Task: estimate the r2SCAN meta-GGA result for an In atom (bonded to 5 O; 3.77 Å from the defect) at interstitial H (charge -1; as a hydroxyl; nearest metals Ga at 2.4 Å, In at 2.6 Å, In at 2.8 Å, Ga at 2.8 Å and In at 2.8 Å) in low-density amorphous InGaZnO4 (5.53 g/cm³) (remark: such values missed their lab check, which had only other elements; a learned potential made the glass; the structure isn't a minimum in HSE06; metals trap two of the electrons, and in HSE06 such forms are almost never as stable as charge +1; includes a lasting rearrangement of the glass).
Answer: ¹¹⁵In NQCC (C_Q) -296 MHz and η (EFG) 0.85